Task: estimate the r2SCAN with HSE06 band edges result for the Agᵢ defect in distorted-rutile niobium(IV) oxide (No. 88) (chemical potentials referenced to the elemental phases) (remark: a lower state may be missing; not checked against measurements).
Answer: formation energy with the Fermi level at midgap 4.78 eV and lowest-formation-energy charge state at midgap 1 e

Q: What does DFT-r2SCAN give for the Cu_Rh + N_i defect complex in metallic rhodium (No. 225) (108-atom host supercell) (remark: not checked against measurements; only an order of magnitude, with no vibrational entropy)?
A: The log₁₀ Keq for the pairing reaction X + Y ⇌ XY at 100 °C (dilute limit, concentrations normalized per host atom) is 3.5 and the log₁₀ Keq for the pairing reaction X + Y ⇌ XY at 400 °C (dilute limit, concentrations normalized per host atom) is 2.5.

Q: What does r2SCAN ΔSCF give for the (B_Ga + Sc_Ga) complex in α-gallium mononitride (charge 0, atom: Sc with 4 N at 2.05 to 2.10 Å, part of the defect) (remark: such values missed their lab check, which had only other elements)?
A: The Sc 2p core-level binding energy shift relative to substitutional Sc on the Ga site in charge state 0 is 0.11 eV, the initial-state component of the Sc 2p XPS chemical shift, referenced to scandium substituting for gallium in the 0 charge state is 0.16 eV and the Sc 2p XPS shift due to final-state effects (referenced to scandium substituting for gallium in the 0 charge state) is -0.05 eV.

Q: What does HSE06 + transition-state theory with a kT/h prefactor give for an O vacancy near the interface of HfO2 on Ge(001) (0.4 Å into the amorphous HfO2 from interface 1, the upper (001) face of Ge against HfO2, total charge +2, reaction: H in the O vacancy + H on a nearby anion → the vacancy + H2) (remark: one path at one site in one model; not checked against measurements)?
A: The log10(k_forward [s⁻¹]), ZPE included, at 125 °C is -6.1 and the log10(k_forward [s⁻¹]), ZPE included, at 400 °C is 1.9.

Q: What does r2SCAN on HSE06 geometries give for the Ti_Hf defect in o-hafnium dioxide (No. 29) (charge -2, spin 1, about C1 symmetry, nucleus: Hf with 7 O at 2.06 to 2.22 Å, 3.45 Å from the atom with the most spin) (remark: the electron may be partly the host's own)?
A: The Voronoi spin population of the atom is 0.013 electrons.

Task: estimate the rev-vdW-DF2 result for an ordered monolayer of the thiol C12H23F3S (R-SH → RS* + H*, R = 12,12,12-trifluorododecyl, H* on a surface anion) on clean AlN(101̄0) surface (Γ = 3.24 molecules nm⁻², 1/cell).
Answer: number of gauche defects in the chains 0 per cell, average number of molecule–surface bonds 2 per molecule and average S–Al bond length (molecule–surface) 2.48 Å

Q: What does r2SCAN+rVV10 give for SiH₂I₂ on the fluorinated rutile TiO₂(110) surface carrying 5.2 terminal and 5.2 bridging F atoms per nm² (molecularly adsorbed at 0.87 per nm²) (remark: the gap nearly closes, so it's sensitive to the cell and method; the surface is metastable, as it has a lower form; at best metastable, as a reacted form is lower in r2SCAN+rVV10)?
A: The E_def(surface) is 0.01 eV, the E_def(adsorbate) is 0.00 eV, the adsorbate-surface interaction energy relative to the deformed fragments is -0.44 eV, the non-local van der Waals contribution to the adsorption energy is -0.33 eV, the ΔZPVE upon adsorption is 0.01 eV and the maximum harmonic frequency of the adsorbate is 2271 cm-1.

Task: estimate the binary-encounter-Bethe (BEB) theory on G0W0 levels//ωB97X-D3(BJ) result for gaseous C6F5 (name: pentafluorophenyl radical) (remark: not checked against measurements).
Answer: total electron ionization cross section at 12 eV 0.332 Å², total electron ionization cross section at 15 eV 1.08 Å², total electron ionization cross section at 20 eV 3.07 Å², total electron ionization cross section at 30 eV 7.64 Å², total electron ionization cross section at 50 eV 12.6 Å² and total electron ionization cross section at 70 eV 14.6 Å²

Task: estimate the r2SCAN-D4//ωB97X-D3(BJ) result for the gas-phase dissociative ionization e⁻ + W(CO)4(NCMe) → W(CO)3(NCMe) + CO⁺ + 2 e⁻ (NCMe: acetonitrile) (remark: not checked against measurements).
Answer: thermochemical reaction threshold ΔE(0 K) 15.86 eV

Q: What does TASK on r2SCAN geometries give for 4H-SiC (P63mc) doped with manganese to 3.0×10²¹ cm⁻³ (6.25% of the carbon sites) (ordered neutral dopant array, h-type site with 4 silicon neighbours, undoped r2SCAN cell, mirror (m) site symmetry, no spin-orbit coupling) (remark: not checked against measurements; another form is close in energy, and other methods may prefer it; one dopant per cell can't show mixed charge states)?
A: The number of itinerant carriers in the host bands per dopant is 0.00.

Q: What does DFT-r2SCAN give for heavily chlorine-doped GaN (P63mc, 6.25% of the nitrogen replaced, 2.7×10²¹ dopant atoms/cm³) (periodically doped with neutral impurities, r2SCAN cell parameters from before doping, excluding SOC) (remark: not checked against measurements; the structure may be peculiar to so small a cell; its carriers are neither clearly free nor bound; the conduction band edge is ill-defined)?
A: The energy of the lowest split conduction-band-edge level in the doped crystal relative to the undoped edge is -0.910 eV, the spectral weight of the lowest level of the split conduction band edge is 43 %, the E(2nd-lowest split CBM level, doped) − E_CBM(undoped) is 0.518 eV and the fraction of conduction-band-edge spectral weight in the second lowest of the split levels is 52 %.

Task: estimate the LAK on r2SCAN geometries result for a Zn atom (bonded to 4 O; 3.66 Å from the defect) at an O vacancy with two H 3.6 and 3.9 Å away (charge +2; as one H on metal and a hydroxyl; the missing O was bonded to 1 In and 3 Zn; the metals nearest to the vacant site are Zn at 1.7 Å, Zn at 2.2 Å, Zn at 2.2 Å, In at 2.5 Å and Zn at 3.0 Å) in amorphous indium gallium zinc oxide with an atomic ratio of In:Ga:Zn = 2:1:3 (remark: such values missed their lab check; a learned potential made the glass).
Answer: ⁶⁷Zn quadrupole coupling C_Q (eQV_zz/h) 29.9 MHz

Task: estimate the rev-vdW-DF2//r2SCAN+rVV10 result for the etch step F2(g) → F (on a further Ge) + F (on a further H), with the surface's Ge-Ge and Ge-H parted, which frees HF, with the surface's Ge-Ge formed (the first reaction of F2 near the Ge-Ge back bond of (*Ge)(*GeH)GeF2; once the site has reacted with 1 HF) on Ge(110), with one H on each top Ge atom (1.36 nm² cell) (remark: r2SCAN+rVV10 missed its lab check on barriers; another bond may react more easily; the saddle may be that of another motion).
Answer: activation energy from the adsorbed state -0.01 eV, transition-state energy relative to the separated reactants -0.13 eV, energy barrier for the reverse reaction 5.42 eV and ΔE‡_overall (maximum of Ej − Ei with state j after state i) 0.00 eV

Q: What does DFT-HSE06 give for the (Hf_Si + Oᵢ) complex in low quartz (silicon(IV) oxide) (charge +2, spin 1, about C1 symmetry, nucleus: O with 2 Si at 1.61 to 1.62 Å, 2.57 Å from the atom with the most spin)?
A: The spin-up minus spin-down p occupation in the atom's PAW sphere is 0.012 electrons.

Task: estimate the DFT-r2SCAN result for Y diffusion via vacancies in Al1 Sc1 (No. 221) (substitutional on the Sc site, paired with V_Sc) (remark: this method missed its lab check; the whole cell distorts, so it may depend on the cell's size; an upper bound).
Answer: diffusion activation energy at constant vacancy concentration 1.56 eV

Q: What does rev-vdW-DF2 give for CH₃CH₂CH₂CH₂ adsorbate on Al/Cu-terminated η2-CuAl(001) slab (axes b < c < a)?
A: The shortest C–Al bond length between adsorbate and surface is 2.01 Å and the longest carbon-carbon bond length in the adsorbate is 1.53 Å.

Task: estimate the DFT-r2SCAN result for a Ga atom (bonded to 5 O; 3.54 Å from the defect) at an O vacancy holding one H (charge -1; as H on metal; the missing O was bonded to 3 In and 1 Ga; nearest metals In at 1.9 Å, Ga at 2.1 Å, In at 2.1 Å, In at 2.6 Å and In at 3.3 Å) in amorphous In-Ga mixed oxide with a molar In-to-Ga ratio of 2:1 (remark: such values missed their lab check; a learned potential made the glass; the structure isn't a minimum in HSE06; it may ionize in a larger cell; metals trap two of the electrons, and in HSE06 such forms are almost never as stable as charge +1).
Answer: C_Q (e²qQ/h) of ⁷¹Ga 15.4 MHz and quadrupolar asymmetry parameter ηQ 0.43

Task: estimate the DFT-r2SCAN result for W on Ga's site with added H near the interface of amorphous Al2O3 on β-Ga2O3(-201) (depth 2.3 Å in β-Ga₂O₃ (from interface 1)) (remark: one site in one model; the passivant doesn't stay bonded at the defect; its depth differs with its charge; not checked against measurements).
Answer: (+4/+3) defect level above EV of β-Ga₂O₃ 1.63 eV and (+3/+2) defect level above EV of β-Ga₂O₃ 2.40 eV

Task: estimate the HSE06 on r2SCAN geometries result for borosilicate glass with four B for every 15 Si, containing one interstitial W atom (q = +3 e, Fermi level in mid-gap, arithmetic mean over the global-minimum sites of the cells) (remark: not checked against measurements; the glass is a bond-switching model).
Answer: insertion energy relative to an isolated W atom 1.71 eV

Task: estimate the TASK on r2SCAN geometries result for P63mc 4H-SiC with 0.781% substitution of Si by N (3.8×10²⁰ cm⁻³) (charge-neutral periodic doping, quasicubic site bonded to 4 carbon atoms, cell fixed to the undoped r2SCAN lattice, dopant site symmetry m, no spin-orbit interaction) (remark: not checked against measurements; another form is close in energy, and other methods may prefer it).
Answer: dopant-induced VB edge shift (host-core reference) -0.005 eV, spectral weight PKm(k) of the valence band edge state 85 %, N share of the VB edge 0.7 %, Ev(minority spin) − Ev(majority spin) -0.057 eV, CBM shift upon doping, with host-core alignment 0.001 eV and unfolded spectral weight of the conduction band minimum 92 %

Q: What does ωB97M-V/SMD//B3LYP-D4 give for Si–O bond cleavage in Si(OSiH₃)(OH)₂-OSiH₃ (a cluster model of SiO₂) by HF₂⁻ in aqueous solution (2 additional explicit water molecules, 1 M etchant, associative mechanism) (remark: this method missed its lab check)?
A: The electronic complexation energy (reactant complex minus separated reactants) is -51.6 kJ/mol, the electronic energy ΔE of the first TS (formation of the silicon-fluorine bond) with the isolated reactants as zero is -22.5 kJ/mol, the ΔE_elec of the first intermediate (adduct) vs. separated reactants is -41.3 kJ/mol, the Eel(TS2, H transfer) − Eel(separated reactants) is -37.2 kJ/mol, the ΔEel(separated reactants → adduct IM2) is -35.8 kJ/mol and the electronic energy of the third transition state (Si–O bond breaking) with respect to the separated reactants is -35.4 kJ/mol.

Q: What does r2SCAN+rVV10 give for the band of the umbrella of CH3 bonded to N (2 modes per cell) at the reacting site after the step N-Hf(NH2)(NMe2)2* + NH3 → N-Hf(NH2)2(NMe2)* + HNMe2 (earlier: Hf(NMe2)4 binds at N-H and loses NMe2 as HNMe2, then NH3 replaces the grafted group's NMe2 with NH2, releasing HNMe2) on β-Si3N4(0001) with 6.0 NH2 and 6.0 NH per nm² (1.5 nm² cell) (remark: not checked against measurements; the product may have lower forms)?
A: The integrated IR absorption intensity per cell, polarised along the surface normal is 0.3 km/mol.

Task: estimate the rev-vdW-DF2 result for the reaction HCOOH* → CHOH* + O* on Ru(0001) precovered with 1.3 dmbd per nm² (1.59 nm² cell, dmbd: 2,3-dimethylbutadiene) (remark: this method missed its lab check on clean surfaces' barriers).
Answer: ETS − EIS, with the adsorbed reactant as initial state 0.66 eV

Task: estimate the r2SCAN+rVV10 result for the band of the Si-B stretch of BH2 bonded to two Si (one mode per cell) at the reacting site after the step BH3(g) → BH2* + H* (at neighbouring atoms of two dimers in one row (bare Si and bare Si)) on otherwise H-covered Si(001)-2×1 (2.4 nm² cell) (remark: not checked against measurements; the product may have lower forms).
Answer: integrated IR absorption intensity per cell, polarised along the surface normal 0.0 km/mol

Task: estimate the TASK on r2SCAN+rVV10 geometries result for γ-polytype InSe (R3m) where Br occupies 3.12% of the Se sites, dopant density 5.3 × 10²⁰ cm⁻³ (bulk layered crystal, neutral periodic doping, site neighboring 3 In on the upper (+z) half of its layer, lattice not relaxed after doping (undoped r2SCAN+rVV10), site symmetry 3m, without SOC) (remark: not checked against measurements; another form is close in energy, and other methods may prefer it).
Answer: root-mean-square matrix element for electron scattering by dopants, multiplied by the cell volume, at wavevector transfer 0.94 Å⁻¹ and 0.76 eV from the band edge 37 eV Å³

Task: estimate the B3LYP-D4/C-PCM result for the seventh transition state in the aqueous cleavage of the Si-N bond of Si(NH2)3-N(CH3)SiH3 (a cluster model of SiCN) by HF with H3O⁺ (3 further explicit waters, etchant at 1 mol/L, its parts already together, associative path; at this point: Si-N breaks).
Answer: Si–N(leaving group) distance 2.758 Å and imaginary-mode frequency νi (magnitude) 80 cm-1

Task: estimate the r2SCAN+rVV10 result for non-polar orthorhombic (Pbcn) HfO2 with Mg on 3.12% of the cation sites and Mo on 3.12% of the cation sites (stress-free, one quasi-random Hf30MgMoO64 cell).
Answer: Bader charge of Mg (average) 1.77 e, Bader charge of Hf (average) 2.73 e, Bader charge of Mo (average) 2.91 e and Bader charge of O (average) -1.35 e

Task: estimate the DD-PBE0 on HSE06 geometries result for the (La_Zr + Nb_Zr) complex in m-zirconium oxide (charge -1, spin 1/2, about C1 symmetry, nucleus: La with 7 O at 2.27 to 2.45 Å, part of the defect, 3.37 Å from the atom with the most spin) (remark: hardly checked against measurements for such a metal; the isotropic part lacks core polarization).
Answer: isotropic part of the ¹³⁹La hyperfine tensor 2.33 MHz and lanthanum-139 axial hyperfine parameter b (with A∥ = a + 2b) 0.60 MHz

Task: estimate the DFT-HSE06 result for interstitial hydrogen in a stack of amorphous HfO₂ sandwiched between Ru(0001) electrodes (4.2 Å from the outer electrode plane, interface 1, amorphous HfO₂ region, 10.5×10¹³ per cm²) (remark: one site in one model; run without spin; only its sign was checked against measurements).
Answer: ΔΦB,n (> 0 when the effective work function increases) -0.35 eV

Q: What does DFT-r2SCAN give for indium monoarsenide (No. 216) ((111)[112̄] shear at a constant hydrostatic pressure of 8 GPa, other stress components relaxed, stress and strain relative to the hydrostatic state)?
A: The strain normal to the shear plane at 21% shear strain is -0.6 %, the strain normal to the shear plane at 24.5% shear strain is -0.9 %, the strain normal to the shear plane at 26.2% shear strain is -1.1 %, the strain normal to the shear plane at 28% shear strain is -1.3 % and the strain normal to the shear plane at 31.5% shear strain is -1.7 %.

Q: What does ωB97M-V//ωB97X-D3(BJ) give for the gas-phase reaction Ru(cyclo[CHCHCHCHN])(EtCp) + C6H5OH → Ru(OC6H5)(cyclo[CHCHCHCHN]) + EtCpH (second reactant: a molecular model of a phenolic hydroxyl; surface modeled: an oxidised carbon mask, or a resist; EtCpH: 1-ethylcyclopentadiene) (remark: not checked against measurements; the new group bends back onto the metal, which a surface may not allow)?
A: The 298 K reaction enthalpy is 235.9 kJ/mol, the ΔG_rxn (100 °C, 1 bar) is 229.7 kJ/mol, the ΔG_rxn (200 °C, 1 bar) is 228.4 kJ/mol, the ΔG_rxn (300 °C, 1 bar) is 227.3 kJ/mol and the ΔG_rxn (400 °C, 1 bar) is 226.2 kJ/mol.

Task: estimate the HSE06 on r2SCAN geometries result for a Zn atom (bonded to 4 O; 3.24 Å from the defect) at an O vacancy with one H 2.1 Å away (charge -1; as H on metal; the missing O was bonded to 2 Ga and 1 Zn; the metals nearest to the vacant site are Ga at 1.4 Å, Ga at 1.4 Å, Zn at 2.1 Å, In at 3.1 Å and Zn at 3.1 Å) in amorphous indium gallium zinc oxide with an atomic ratio of In:Ga:Zn = 1:1:2 (remark: such values missed their lab check; a learned potential made the glass; metals trap two of the electrons, and in HSE06 such forms are almost never as stable as charge +1).
Answer: ⁶⁷Zn quadrupole coupling C_Q (eQV_zz/h) -17.2 MHz